{"compound": "laurionite-type SrHOI", "method": "r2SCAN", "V/N [Å³/atom]": 22.3}
{"compound": "Ti2TaBi (110) surface", "space_group": "P4/mmm, tetragonal", "system": "12.3 Å film", "method": "SCAN+rVV10", "electron work function [eV]": 4.31}
{"compound": "HfNbTa2C4", "space_group": "P-1, triclinic", "method": "HSE06", "electronic density of states near the Fermi level (within about 0.4 eV) [states/eV per atom]": 0.255}
{"compound": "ScAg3Al2", "space_group": "P63/mmc", "system": "Ta substituting for Sc, 1 in 6", "method": "HSE06", "electronic density of states near the Fermi level (within about 0.4 eV) [states/eV per atom]": 0.351}
{"compound": "YWN2", "space_group": "Pnma", "system": "(001) surface, 15.6 Å film", "method": "BEEF-vdW", "remark": "doubtful: it includes the strain energy of another functional's geometry", "specific surface energy [J m-2]": 2.27}
{"compound": "Ir3PtCu4", "space_group": "C2/m, monoclinic", "method": "WC", "electronic density of states near the Fermi level (within about 0.4 eV) [states/eV per atom]": 1.114}
{"compound": "Ti4In3 (10-10) surface", "space_group": "P6_3/m, hexagonal", "system": "13.8 Å film", "method": "r2SCAN", "electron work function [eV]": 3.69}
{"compound": "Lu2GeSiO7", "space_group": "Cm, monoclinic", "system": "neutral vacancy on the O sublattice (V_O) (site 2 of 5), 33-atom cell", "method": "PBEsol+D3(BJ)", "computed largest energy gap near the Fermi level [eV]": 2.711, "computed gap between the highest occupied and lowest unoccupied levels [eV]": 2.711}
{"compound": "SrZn2In", "space_group": "R3m, rhombohedral", "method": "HSE06", "electronic density of states near the Fermi level (within about 0.4 eV) [states/eV per atom]": 0.389}
{"compound": "MgZn4O5", "space_group": "R3m", "system": "N substituting for O (site 2 of 5), 1 in 20", "method": "r2SCAN", "substitution energy E_sub [eV]": 4.72}
{"compound": "HfTi5C3N3", "space_group": "P4mm, tetragonal", "system": "neutral vacancy on the N sublattice (V_N) (site 2 of 3), 48-atom cell, from the pure elements", "method": "optB88-vdW", "remark": "doubtful: it includes the strain energy of another functional's geometry", "energy of formation [eV]": 3.60}
{"compound": "Au4Cu2ZrPbTe8", "space_group": "Amm2, orthorhombic", "method": "r2SCAN", "formation enthalpy [eV per atom]": -0.17}
{"compound": "Sc6PTe3Se2", "space_group": "C2/m, monoclinic", "method": "r2SCAN", "lattice constant a [Å]": 6.882, "b-axis length [Å]": 11.94, "length of lattice vector c [Å]": 6.997}
{"compound": "Mg4Au2In (10-11) surface", "space_group": "R-3m, rhombohedral", "system": "4.0 Å film", "method": "r2SCAN+SOC", "remark": "doubtful", "electronic density of states near the Fermi level (within about 0.2 eV) [states/eV per atom]": 0.408}
{"compound": "Mg3Zr3Sc", "space_group": "Cmcm", "method": "r2SCAN", "V/N [Å³/atom]": 23.1}
{"compound": "MgPbSnSe3", "space_group": "P3m1", "system": "Ga substituting for Sn, 1 in 4", "method": "HISS", "remark": "doubtful: the moment doesn't fit the electron count, so bands are partly filled on this k-mesh", "computed gap between the highest occupied and lowest unoccupied levels [eV]": 0.000, "total spin magnetic moment of the cell [μ_B]": 0.750, "maximum spin magnetic moment on a single atom [μ_B]": 0.215}
{"compound": "Ta3Nb4Rh", "space_group": "P4/mmm", "system": "(110) surface, 4.6 Å film", "method": "PBEsol", "electron work function [eV]": 4.43}
{"compound": "In3Se4 (110) surface", "space_group": "C2/m, monoclinic", "system": "3.8 Å film", "method": "HSE03", "remark": "doubtful: it includes the strain energy of another functional's geometry", "specific surface energy [J m-2]": 0.18}
{"compound": "ordered In0.4Al0.6Sb (100) surface", "space_group": "I-4m2, tetragonal", "system": "8.9 Å film", "method": "HISS", "remark": "doubtful: it includes the strain energy of another functional's geometry", "specific surface energy [J m-2]": 0.59}
{"compound": "Ga5N2As2Sb", "space_group": "R3m", "system": "(11-20) surface, 7.4 Å film", "method": "r2SCAN", "CBM depth below vacuum [eV]": 3.72}
{"compound": "Ti2Ta2NbRu5 (101) surface", "space_group": "P4/mmm, tetragonal", "system": "12.0 Å film", "method": "PBEsol", "electron work function [eV]": 3.91}
{"compound": "TiGaF5", "space_group": "C2/c, monoclinic", "system": "La substituting for Ti (La_Ti), 1 in 4", "method": "PBEsol", "remark": "doubtful", "computed largest energy gap near the Fermi level [eV]": 1.901, "computed gap between the highest occupied and lowest unoccupied levels [eV]": 0.155}
{"compound": "TaTi4C5", "space_group": "I4/m", "system": "(001) surface, 8.7 Å film", "method": "LDA", "electronic density of states near the Fermi level (within about 0.2 eV) [states/eV per atom]": 0.256}
{"compound": "ZrNi4P2", "space_group": "P4_2/mnm, tetragonal", "method": "r2SCAN", "lattice constant a [Å]": 6.894, "length of lattice vector c [Å]": 3.546}
{"compound": "Pd3In (0001) surface", "space_group": "P6_3/mmc, hexagonal", "system": "6.8 Å film", "method": "HSE06", "computed band-gap energy [eV]": 0.00}
{"compound": "NpRh2Ge2 (100) surface", "space_group": "I4/mmm, tetragonal", "system": "4.0 Å film", "method": "PBEsol", "remark": "doubtful", "electronic density of states near the Fermi level (within about 0.2 eV) [states/eV per atom]": 1.755}
{"compound": "B2 VRu", "space_group": "Pm-3m", "system": "Mn substituting for V, 6.25% Mn", "method": "r2SCAN", "remark": "doubtful: the cells may differ in a second way, such as a distortion that only some of them made, so their differences needn't come from the stated change", "mean dopant–neighbour distance over the 8 closest atoms [Å]": 2.637}
{"compound": "Ag2Fe2Rh8Al3Ga", "space_group": "I4/mmm", "method": "MS1", "remark": "doubtful: it includes the strain energy of another functional's geometry", "ΔH_mix relative to AgFeRh4Al2 (P4/mmm) and AgFeRh4Ga2 (P4/mmm) [meV per atom]": 1.182}
{"compound": "Sc4IrCoNi2 (11-20) surface", "space_group": "R-3m, rhombohedral", "system": "11.1 Å film", "method": "r2SCAN", "electronic density of states near the Fermi level (within about 0.2 eV) [states/eV per atom]": 0.586}
{"compound": "NbRuGe", "space_group": "P-6m2", "system": "(11-20) surface, 6.4 Å film", "method": "PET-MAD-S 1.6 (machine-learned potential)", "specific surface energy [J m-2]": 2.40}
{"compound": "Ni8BC3", "space_group": "P422, tetragonal", "method": "PET-OMat-S (machine-learned potential)", "formation enthalpy [eV per atom]": 0.28}
{"compound": "Sc2InN3", "space_group": "Pmmm, orthorhombic", "system": "neutral vacancy on the In sublattice (V_In), 24-atom cell", "method": "LDA", "remark": "doubtful: the moment doesn't fit the electron count, so bands are partly filled on this k-mesh", "total spin magnetic moment of the cell [μ_B]": 1.817, "maximum spin magnetic moment on a single atom [μ_B]": 0.242}